With r2SCAN, we obtain for Zr4PtGa12 (space group Im-3m) a density of 8.04 g/cm³, a cohesive energy of 4.16 eV/atom and a states at Fermi level of 0.401 per eV per atom.
Calculations on Au4 Gd1 Sn1 (space group F-43m, no. 216) with r2SCAN yield a density of 14.19 g/cm³, an energy above competing phases of 127 meV/atom, a cohesive energy of 3.89 eV/atom and a states at Fermi level of 0.37 per eV per atom.
With r²SCAN+D4, we obtain for Ag2 P1 S3 (space group P-1, no. 2) a density of 4.56 g/cm³.
Calculations on Fe2(OH)3Cl (space group R-3) with r2SCAN yield a density of 3.26 g/cm³, an energy above competing phases of 34 meV/atom and a cohesive energy of 4.07 eV/atom.
Calculations on B4 Co1 Sc1 W2 (space group Immm, no. 71) with PBE yield a density of 9.78 g/cm³, an energy above competing phases of 273 meV/atom, a cohesive energy of 6.70 eV/atom and a states at Fermi level of 0.40 per eV per atom.
Calculations on Be2 Hf1 Ni2 (space group I4/mmm, no. 139) with r2SCAN yield a density of 8.83 g/cm³, an energy above competing phases of 186 meV/atom, a cohesive energy of 4.93 eV/atom and a states at Fermi level of 0.66 per eV per atom.
Calculations on vacancy-ordered double perovskite Cs2PdI6 with r²SCAN+rVV10 yield a density of 5.23 g/cm³, an energy above competing phases of -27 meV/atom and a cohesive energy of 2.58 eV/atom.
Calculations on CeB2C (space group R-3m) with r2SCAN yield a density of 6.06 g/cm³, an energy above competing phases of -37 meV/atom, a cohesive energy of 6.59 eV/atom and a states at Fermi level of 0.54 per eV per atom.